Calculated properties

## (101̄0) InMgHo surface (#189), Mg-terminated, with In beneath
r²SCAN results
work function: 3.95 eV

## (100) Fe₄U₃Ge₄ surface (#71), Fe4U3Ge4-terminated, with Fe4U3Ge4 beneath
r²SCAN results
work function: 3.87 eV

## (110) Zr₈N₇ surface (#12), terminated by a half layer of N, with 2 Zr beneath
r²SCAN results
work function: 3.41 eV

## (010) Al₂CuIr surface (#67), IrAl-terminated, with CuAl beneath
r²SCAN results
work function: 4.70 eV

## TiAsSe (Immm), (010) surface, ending in half a plane of As over TiSe
r²SCAN results
work function: 5.11 eV

## (001) InBiSe₂ surface (#12), terminated by a half layer of Se, with In beneath
r2SCAN+rVV10 results
work function: 4.27 eV

## (101̄0) AlTa₄GeC₂ surface (#187), terminated by Al (out of Ta₂Al), with 2 Ta (out of Ta₂Ge) and 2 C beneath
r²SCAN results
work function: 3.97 eV

## Mg3Ti2Al18 (Fd-3m), (111) surface, ending in Mg over 3 Al
r²SCAN results
work function: 4.13 eV

## Au (Im-3m), (211) surface, ending in Au over Au
r²SCAN results
work function: 5.04 eV
experimental value: Au (Fm-3m): work function 5.1 eV (approximate value)

## (100) PtMg₂ surface (#140), Mg-terminated, with Mg beneath
r²SCAN results
work function: 3.45 eV

## (0001) AuPd₂Sr₆ surface (#162), Au-terminated, with 3 Sr beneath
r²SCAN results
work function: 3.22 eV

## (100) NiNbGe surface (#62), Nb-terminated, with Ni beneath
r²SCAN results
work function: 3.44 eV

## (101̄1) La₅Ge₃ surface (#193), La-terminated, with Ge beneath
r²SCAN results
work function: 2.81 eV

## (170) Ga₃SrBa surface (#63), terminated by Ga (out of BaGa), with Ba (out of BaGa), Ga, Ga, Ga (out of BaGa), Sr, Ba (out of BaGa) and Ga beneath
r²SCAN results
work function: 3.02 eV

## (100) Rh₃YO₆ surface (#65), YRhO₂-terminated, with 2 O beneath
r²SCAN results
work function: 4.56 eV

## (100) Sr₁₅Ba surface (#123), BaSr₇-terminated, with 8 Sr beneath
r²SCAN results
work function: 2.54 eV